Relaxed structures from a DFT study of the aqueous oxidation of the Ge-Ge bond of GeH(GeH3)(OH)-GeH3 (a cluster model of germanium) by H2O2 with F⁻; 3 further explicit waters, its parts already together

They can include metastable forms and fragments. Learned potentials proposed many of the starting structures.

The reactants' complex (1 F, 3 Ge, 16 H and 6 O atoms, charge -1, singlet), relaxed in B3LYP-D4 in a continuum of water:
26
pbc="F F F"
O 0.002 1.573 0.191
Ge -1.222 1.426 -1.176
Ge -0.46 -0.256 -2.775
Ge -3.349 0.909 -0.099
O -1.048 -0.905 2.041
O -0.327 0.279 2.44
F 3.007 -1.224 0.664
O 2.503 0.931 -0.629
O 0.676 -2.288 0.544
O 2.35 -0.375 3.084
H 0.923 1.355 -0.116
H -1.255 2.826 -1.84
H 0.987 0.013 -3.237
H -0.524 -1.669 -2.158
H -1.384 -0.233 -4.01
H -3.383 1.493 1.326
H -3.567 -0.614 -0.025
H -4.499 1.529 -0.919
H -0.373 -1.422 1.507
H -0.241 0.799 1.577
H 2.422 0.685 -1.563
H 2.728 0.076 -0.152
H 0.371 -2.177 -0.369
H 1.599 -1.89 0.563
H 1.409 -0.146 2.932
H 2.654 -0.695 2.197

The products' complex (1 F, 3 Ge, 16 H and 6 O atoms, charge -1, singlet), relaxed in B3LYP-D4 in a continuum of water:
26
pbc="F F F"
O 0.538 1.588 -0.35
Ge -0.547 1.068 -1.703
Ge 0.719 0.169 -3.576
Ge -3.092 -0.26 -0.142
O -1.521 -0.323 -1.058
O 0.127 -1.155 2.808
F 2.356 -0.188 0.081
O -0.718 1.463 2.138
O 0.39 -1.954 0.144
O 2.763 -0.215 2.628
H 1.276 0.923 -0.198
H -1.5 2.262 -1.9
H 1.806 1.173 -3.999
H 1.372 -1.155 -3.144
H -0.234 -0.086 -4.758
H -3.456 1.218 0.073
H -2.85 -1.006 1.178
H -4.124 -0.984 -1.023
H -0.337 -1.46 -0.299
H 1.059 -0.851 2.902
H -0.295 1.547 1.253
H -0.496 0.546 2.415
H 0.115 -1.529 1.894
H 1.166 -1.337 0.078
H 2.649 -0.16 1.633
H 2.83 0.704 2.925

An intermediate (1 F, 3 Ge, 16 H and 6 O atoms, charge -1, singlet), relaxed in B3LYP-D4 in a continuum of water:
26
pbc="F F F"
O 2.476 1.199 -1.683
Ge 0.884 0.174 -1.234
Ge -0.302 2.058 -0.24
Ge 1.897 -1.478 0.247
O -1.12 -0.896 -0.748
O -1.286 -2.15 -1.465
F -3.522 -0.277 2.217
O -1.489 -1.432 1.706
O -3.624 0.163 -0.639
O 3.521 2.037 0.662
H 3.111 0.644 -2.16
H 0.539 -0.282 -2.667
H -1.034 1.635 1.048
H 0.693 3.182 0.126
H -1.346 2.645 -1.213
H 1.255 -2.875 0.073
H 1.701 -1.065 1.722
H 3.414 -1.621 -0.009
H -0.728 -1.079 2.194
H -0.576 -2.71 -1.103
H -1.301 -1.226 0.706
H -2.624 -0.769 2.031
H -2.706 -0.201 -0.749
H -3.77 0.106 0.323
H 3.166 1.73 -0.216
H 2.768 2.489 1.071
